tetragonal SrNbNiAs₂ [I4̄m2] was studied in DFT-HSE06, where its density of electronic states g(E) within roughly 0.2 eV on either side of the Fermi level equals 0.518 states/eV per atom.

Within optB88-vdW, tetragonal Ag₃Sn [I4/mmm] is found to have a density of electronic states g(E) within roughly 0.2 eV on either side of the Fermi level of 0.328 states/eV per atom and a Fermi velocity averaged over the Fermi surface of 8.609 10⁵ m/s.

Within DFT-PBEsol, rhombohedral Hf₃C₂ [R3̄m] is found to have a density of electronic states g(E) within roughly 0.2 eV on either side of the Fermi level of 0.449 states/eV per atom, a direction-averaged Drude plasma frequency of 3.430 eV, a free-carrier plasma energy in the ab plane of 3.724 eV, an unscreened plasma frequency along c of 2.749 eV, a direction-averaged ρλ of 18.70 10⁻¹⁶ Ω m² and a ρ0λ within the basal plane of 15.97 10⁻¹⁶ Ω m².

Within DFT-HSE06, trigonal Ta₃Zr₂CN₄ [P3m1] (using the Ta₃Nb₂CN₄ cell parameters) is found to have a density of electronic states g(E) within roughly 0.2 eV on either side of the Fermi level of 0.379 states/eV per atom.